Simulation summary

crystal & space group & system & functional & remark & result & lab value \\
\hline
TiMnSi & Pnma & - & DFT-r2SCAN & - & bulk modulus 130 GPa & - \\
VMn$_{4}$B$_{3}$ & I4/mcm & (310) surface plane & DFT-r2SCAN & - & surface energy 2.8 J/m2 & - \\
tetragonal Fe$_{2}$B & I4/mcm & double counting: fixed, bands: r2scan, kelvin: 600 & r2SCAN+DMFT at 600 K with a fixed double counting & - & magnetic ions' share of the states at the poorer edge of the gap by DMFT, taken as 0 if there is no gap or a wide band sets it 0.00 % & - \\
Sc$_{2}$IrO$_{6}$ & P$\bar{3}$1m & - & DFT-r2SCAN & the magnetic order is undecided & net magnetic moment 0.0 μB/atom & - \\
NbCr$_{4}$C$_{3}$ & R$\bar{3}$m & (01$\bar{1}$8) surface plane & DFT-r2SCAN & - & work function 4.2 eV & - \\
Ti$_{2}$RuO & Pmm2 & - & DFT-r2SCAN & the magnetic order is undecided & largest atomic moment 0.20 μB; magnetisation 0.00 T; size of the spin polarisation at Fermi level 0.00 %; lead of parallel spins over the best other order -2 meV per magnetic atom & - \\
AlCO2N & C2/c & - & DFT-r2SCAN & - & net magnetic moment 0.0 μB/atom & - \\
Co$_{3}$Ni$_{4}$Pt & P$\bar{6}$m2 & - & DFT-r2SCAN & - & density 11.10 g/cm³; energy above competing phases 52 meV/atom; cohesive energy 4.82 eV/atom; states at Fermi level 0.90 per eV per atom & - \\
SrCu$_{2}$O$_{2}$ & I4$_{1}$/amd & NM calculation & DFT-r2SCAN & - & density 5.62 g/cm³; cohesive energy 4.58 eV/atom & SrCu2O2 (I41/amd): density 5.54 g/cm³ (single crystal, X-ray density, X-ray diffraction) \\
BiSb & C2/m & - & r2SCAN+D4 & - & net magnetic moment 0.0 μB/atom & - \\
BiNbO$_{5}$ & P$\bar{1}$ & - & r2SCAN+rVV10 & - & volume 14 Å³/atom & - \\
Cs$_{5}$GeO$_{3}$(NH)(NH$_{2}$) & C2/m & - & DFT-r2SCAN & - & net magnetic moment 0.0 μB/atom & - \\